r2SCAN+U+rVV10 shifted to the HSE06 gap predicts that K2Hg2NiBr8 (#12) has a long-wavelength refractive index of 1.98, an optical dielectric constant of 3.94, a RI at 589 nm of 2.06, a long-wavelength birefringence of 0.261, an optical birefringence at 589 nm of 0.303 and a photon energy hν at the 1 per micron onset of direct absorption of 3.16 eV.
r2SCAN+rVV10 shifted to the HSE06 gap gives RuOF2 (#71) a long-wavelength refractive index of 3.09, a RI at 589 nm of 4.49, a long-wavelength birefringence of 3.815 and an optical birefringence at 589 nm of 7.855.
r2SCAN+rVV10 shifted to the HSE06 gap predicts that KRuBr5 (#2) has a long-wavelength refractive index of 2.58, an optical dielectric constant of 6.66, a RI at 589 nm of 3.47, a long-wavelength birefringence of 0.235, an optical birefringence at 589 nm of 0.948 and a photon energy hν at the 1 per micron onset of direct absorption of 1.27 eV.
r2SCAN+rVV10 shifted to the HSE06 gap gives K2CeScS4 (#10) a long-wavelength refractive index of 2.07, an optical dielectric constant of 4.29, a RI at 589 nm of 2.15, a long-wavelength birefringence of 0.127, an optical birefringence at 589 nm of 0.161 and a photon energy hν at the 1 per micron onset of direct absorption of 2.58 eV.
r2SCAN shifted to the HSE06 gap + spin-orbit coupling gives Zr2AtCl5 (#38) a long-wavelength refractive index of 2.97 and a RI at 589 nm of 1.73.
r2SCAN+U shifted to the HSE06 gap gives CuCr3O8 (#12) a long-wavelength refractive index of 3.10, an optical dielectric constant of 9.73, a RI at 589 nm of 2.50, a long-wavelength birefringence of 0.867, an optical birefringence at 589 nm of 0.304 and a photon energy hν at the 1 per micron onset of direct absorption of 0.99 eV.
r2SCAN shifted to the HSE06 gap gives MgRhAsO6 (#163) a long-wavelength refractive index of 3.73, an optical dielectric constant of 14.5, a RI at 589 nm of 1.61, a long-wavelength birefringence of 1.604, an optical birefringence at 589 nm of 1.369 and a photon energy hν at the 1 per micron onset of direct absorption of 1.07 eV.
r2SCAN+U+rVV10 shifted to the HSE06 gap predicts that FeCl2 (ferrous chloride) (#12) has a long-wavelength refractive index of 1.89, an optical dielectric constant of 3.58, a RI at 589 nm of 1.93, a long-wavelength birefringence of 0.085, an optical birefringence at 589 nm of 0.097 and an Abbe number of 29. As measured, FeCl2 (lawrencite, R-3m) has a refractive index of 1.57 (at 589 nm).
r2SCAN+U shifted to the HSE06 gap gives YVO3 (P21/c) a long-wavelength refractive index of 2.15, an optical dielectric constant of 4.62, a RI at 589 nm of 2.23, a long-wavelength birefringence of 0.102, an optical birefringence at 589 nm of 0.180 and an Abbe number of 14.
r2SCAN+U shifted to the HSE06 gap predicts that SmVO3 (#14) has a long-wavelength refractive index of 2.19, an optical dielectric constant of 4.80, a RI at 589 nm of 2.28, a long-wavelength birefringence of 0.141, an optical birefringence at 589 nm of 0.253 and an Abbe number of 11.
r2SCAN+U+rVV10 shifted to the HSE06 gap predicts that Cu2NiBr8 (P-1) has a long-wavelength refractive index of 2.50, an optical dielectric constant of 6.53, a RI at 589 nm of 2.39, a long-wavelength birefringence of 1.265, an optical birefringence at 589 nm of 1.385 and a photon energy hν at the 1 per micron onset of direct absorption of 1.76 eV.
r2SCAN+rVV10 shifted to the HSE06 gap predicts that LiNpSnCl6 (#163) has a long-wavelength refractive index of 1.89, an optical dielectric constant of 3.56, a RI at 589 nm of 1.94, a long-wavelength birefringence of 0.043, an optical birefringence at 589 nm of 0.052 and an Abbe number of 25.
r2SCAN+U+rVV10 shifted to the HSE06 gap predicts that Tl2CrCl3F (#65) has a long-wavelength refractive index of 2.06, an optical dielectric constant of 4.26, a RI at 589 nm of 2.14, a long-wavelength birefringence of 0.065, an optical birefringence at 589 nm of 0.085 and a photon energy hν at the 1 per micron onset of direct absorption of 2.98 eV.
r2SCAN+U shifted to the HSE06 gap gives Tm3U2O10 (#12) a long-wavelength refractive index of 2.48, an optical dielectric constant of 6.26, a RI at 589 nm of 2.14, a long-wavelength birefringence of 0.681, an optical birefringence at 589 nm of 0.470 and a photon energy hν at the 1 per micron onset of direct absorption of 1.76 eV.
r2SCAN shifted to the HSE06 gap + spin-orbit coupling predicts that CsTlSe4 (Cm) has a long-wavelength refractive index of 5.11.
r2SCAN shifted to the HSE06 gap gives NaMn5S8 (P1) a long-wavelength refractive index of 3.43, an optical dielectric constant of 11.8, a RI at 589 nm of 3.25, a long-wavelength birefringence of 0.304, an optical birefringence at 589 nm of 1.392 and a photon energy hν at the 1 per micron onset of direct absorption of 1.01 eV.
r2SCAN+rVV10 shifted to the HSE06 gap predicts that K6Br5 (#12) has a long-wavelength refractive index of 1.89, an optical dielectric constant of 3.57, a RI at 589 nm of 1.62, a long-wavelength birefringence of 0.045, an optical birefringence at 589 nm of 0.418 and a photon energy hν at the 1 per micron onset of direct absorption of 0.98 eV.
r2SCAN+rVV10 shifted to the HSE06 gap gives CeBr2 (#160) a long-wavelength refractive index of 2.35, an optical dielectric constant of 5.56, a RI at 589 nm of 2.28, a long-wavelength birefringence of 0.531, an optical birefringence at 589 nm of 0.482 and a photon energy hν at the 1 per micron onset of direct absorption of 1.50 eV.
r2SCAN+rVV10 shifted to the HSE06 gap predicts that ordered FeSe0.5S0.5 (#99) has a long-wavelength refractive index of 2.84, an optical dielectric constant of 8.21, a RI at 589 nm of 3.30, a long-wavelength birefringence of 0.832, an optical birefringence at 589 nm of 1.445 and a photon energy hν at the 1 per micron onset of direct absorption of 2.17 eV.
r2SCAN+rVV10 shifted to the HSE06 gap gives Cs8Br4Cl3 (#12) a long-wavelength refractive index of 1.83, an optical dielectric constant of 3.36, a RI at 589 nm of 1.41, a long-wavelength birefringence of 0.035, an optical birefringence at 589 nm of 0.033 and a photon energy hν at the 1 per micron onset of direct absorption of 0.84 eV.
r2SCAN+rVV10 shifted to the HSE06 gap gives Cs2NpPu2Se6 (#12) a long-wavelength refractive index of 2.33, an optical dielectric constant of 5.47, a RI at 589 nm of 3.17, a long-wavelength birefringence of 0.374, an optical birefringence at 589 nm of 1.529 and a photon energy hν at the 1 per micron onset of direct absorption of 1.88 eV.
r2SCAN+U shifted to the HSE06 gap predicts that Sr2VWO6 (#12) has a long-wavelength refractive index of 2.73, an optical dielectric constant of 7.58, a RI at 589 nm of 2.73, a long-wavelength birefringence of 0.813, an optical birefringence at 589 nm of 1.522 and a photon energy hν at the 1 per micron onset of direct absorption of 1.12 eV.
r2SCAN+rVV10 shifted to the HSE06 gap gives NaAuPaTe3 (#11) a long-wavelength refractive index of 3.09, a RI at 589 nm of 3.58, a long-wavelength birefringence of 0.210, an optical birefringence at 589 nm of 0.185 and a photon energy hν at the 1 per micron onset of direct absorption of 0.93 eV.
r2SCAN shifted to the HSE06 gap predicts that Ca3ZnPu2N6 (#12) has a long-wavelength refractive index of 2.46, an optical dielectric constant of 6.08, a RI at 589 nm of 2.64, a long-wavelength birefringence of 0.512, an optical birefringence at 589 nm of 0.598 and a photon energy hν at the 1 per micron onset of direct absorption of 2.60 eV.
r2SCAN+rVV10 shifted to the HSE06 gap gives Cs2Ce2HfS6 (C2/m) a long-wavelength refractive index of 2.03, an optical dielectric constant of 4.13, a RI at 589 nm of 2.09, a long-wavelength birefringence of 0.116, an optical birefringence at 589 nm of 0.140 and an Abbe number of 20.
r2SCAN+rVV10 shifted to the HSE06 gap predicts that Rb8I4Br3 (C2/m) has a long-wavelength refractive index of 1.88, an optical dielectric constant of 3.53, a RI at 589 nm of 1.45, a long-wavelength birefringence of 0.047, an optical birefringence at 589 nm of 0.201 and a photon energy hν at the 1 per micron onset of direct absorption of 0.82 eV.
r2SCAN+U shifted to the HSE06 gap predicts that AgMo(SO4)2 (#12) has a long-wavelength refractive index of 1.79, an optical dielectric constant of 3.20, a RI at 589 nm of 1.82, a long-wavelength birefringence of 0.028, an optical birefringence at 589 nm of 0.033 and an Abbe number of 33.